Calculations on Cd replacing Al (Cd_Al) (3-fold site) in hexagonal YAl3C3 [P63/mmc] (1/24 substitution) with SG4 yield a substitution energy of 3.89 eV.

With r²SCAN, we obtain for P substituting for Si in Ge5Si [R32] (1 in 8) a substitution energy of 0.56 eV.

With r²SCAN, we obtain for Lu substituting for Y in Y2Pt3CuGa4 [C222] (1 in 6) a substitution energy of 0.36 eV.

Calculations on Co replacing Ru (Co_Ru) (next to 5 As and 1 P) in monoclinic Ru2As3P [Pm] (1/8 substitution) with GGA-PBEsol yield a substitution energy of 0.44 eV.

Calculations on Sn replacing Sb (Sn_Sb) (site 4 of 6) in triclinic BiInSb6Te12 [P1] (1/12 substitution) with r²SCAN+rVV10+SOC (remark: doubtful: it includes the strain energy of another functional's geometry) yield a substitution energy of -0.21 eV.

With HSE, we obtain for Cl replacing Te (Cl_Te) (next to 5 Pb and 1 Sn) in rhombohedral Pb6SnTe7 [R-3] (1/14 substitution) (remark: doubtful: it includes the strain energy of another functional's geometry) a substitution energy of -0.04 eV.

With GGA-PBEsol, we obtain for Cu replacing Ag (Cu_Ag) in orthorhombic Au3Ag [Cmmm] (1/8 substitution) a substitution energy of 0.22 eV.

Calculations on Cl replacing Br (Cl_Br) in rock-salt silver bromide [Fm-3m] (1/16 substitution) with MACE-MPA-0 (machine-learned potential) yield a substitution energy of -0.14 eV.